crystal, space group, functional, result
Mn2O4H, No. 10, r2SCAN+U, volume 8.8 Å3/atom
NaBa2GdTe4 (sodium barium gadolinium telluride), No. 139, r2SCAN+rVV10, theoretical min. direct gap 1.70 eV